Calculated properties

PET-OMat-S (machine-learned potential) gives Ta2Se3S3 [No. 6] (remark: doubtful: it includes the strain energy of another functional's geometry) a mixing energy relative to TaSe3 and TaS3 in the P21/m structure of 6.530 meV atom⁻¹.